First-principles data

Crystal & Symmetry & Theory & Result \\
\hline
AgMgNiF6 & C2/c & r2SCAN+U shifted to the HSE06 gap & refractive index n (λ → ∞) 1.74; electronic dielectric constant 3.03; n(589 nm) 2.13; zero-frequency electronic birefringence Δn(0) 0.130; Δn(589 nm) 0.243; energy at which direct absorption first reaches 1 per micrometre 2.12 eV \\
tetragonal CoPd$_5$Te & P4/mmm & r2SCAN & average Co Bader charge 0.63 e; average Pd Bader charge -0.19 e; average Te Bader charge 0.30 e \\
CsTi2Br7 & P21/m & r2SCAN+U+rVV10 shifted to the HSE06 gap & calculated excess of the optical onset over the energy gap 0.02 eV; energy at which direct absorption first reaches 10 per micrometre 3.81 eV; direct contribution to the absorption coefficient at 589 nm 0.00 per μm; limiting efficiency of a 0.5-micrometre-thick solar cell based on the direct absorption spectrum 5.4 % \\
Ba4HfTi3O12 & I4mm & r2SCAN & r2SCAN E$_g$ w/o SOC 2.50 eV \\
tetragonal ErNiBC & P4/nmm & r2SCAN & interband imaginary permittivity ε″ at 0.5 eV 8.0; interband imaginary permittivity ε″ at 0.75 eV 20; interband imaginary permittivity ε″ at 1 eV 19; interband imaginary permittivity ε″ at 1.25 eV 23; interband imaginary permittivity ε″ at 1.5 eV 22; interband imaginary permittivity ε″ at 2 eV 20 \\
orthorhombic Y$_2$Ga & Pmmn & r2SCAN & net magnetic moment μ 0.30 Bohr magnetons per atom \\
rhombohedral KSmTe$_2$ & R$\bar{3}$m & r2SCAN+rVV10 & average K Bader charge 0.79 e; average Sm Bader charge 1.78 e; average Te Bader charge -1.29 e \\
CaTaWO6 & P42nm & r2SCAN+U & shortest W–O bond length 1.91 Å; shortest Ta–O bond length 1.94 Å; shortest Ca–O bond length 2.22 Å \\